triclinic cadmium indium phosphide Cd$_7$InP$_{16}$ (space group P1, no. 1), non-spin-polarized
functional: r²SCANh
E$_{form}$: -0.2 eV atom⁻¹

Ca2AuN (space group Cmcm)
functional: r2SCAN meta-GGA
E$_{form}$: -0.9 eV atom⁻¹

cubic cadmium platinum sulfide Cd$_3$PtS$_4$ (space group P-43m, no. 215)
functional: r²SCAN+rVV10
E$_{form}$: -0.4 eV atom⁻¹

Mo2SiO6 (space group Pbcn), no spin
functional: r2SCAN meta-GGA
E$_{form}$: -2.3 eV atom⁻¹

Pd13Be11Zn2 (space group Cmmm)
functional: DFT (PBEsol)
E$_{form}$: -0.6 eV atom⁻¹

LuAgHg2 (space group Fm-3m)
functional: r2SCAN meta-GGA
E$_{form}$: -0.3 eV atom⁻¹

tetragonal SrNbCN (space group P4/nmm, no. 129)
functional: r2SCAN meta-GGA
E$_{form}$: -0.9 eV atom⁻¹

triclinic CaLu$_2$ZrSeS$_5$ (space group P1, no. 1)
functional: r²SCAN+rVV10
E$_{form}$: -2.2 eV atom⁻¹

trigonal Lu$_2$Zr$_3$C$_2$O$_4$ (space group P-3m1, no. 164)
functional: r2SCAN meta-GGA
E$_{form}$: -2.6 eV atom⁻¹

ZrRuTe (space group P4/nmm)
functional: r2SCAN meta-GGA
E$_{form}$: -0.4 eV atom⁻¹

V2O5 (space group P212121)
functional: r²SCAN+U
E$_{form}$: -2.3 eV atom⁻¹
measured: V2O5 (Pmmn): formation enthalpy -370.6 kcal/mol (298.15 K)

cubic zirconium palladium germanide Zr$_6$Pd$_{16}$Ge$_7$ (space group Fm-3m, no. 225)
functional: r2SCAN meta-GGA
E$_{form}$: -0.7 eV atom⁻¹

orthorhombic yttrium nickel silicide Y$_2$NiSi$_3$ (space group Pmmn, no. 59)
functional: r2SCAN meta-GGA
E$_{form}$: -0.9 eV atom⁻¹

CuTaO3 (space group R-3)
functional: r²SCAN+U+rVV10
E$_{form}$: -2.3 eV atom⁻¹

orthorhombic Ag$_3$TaTe$_3$Se (space group Cmc2$_1$, no. 36)
functional: r2SCAN meta-GGA
E$_{form}$: -0.3 eV atom⁻¹

Fe7Al2Si4 (space group P6/mmm)
functional: r2SCAN meta-GGA
E$_{form}$: -0.2 eV atom⁻¹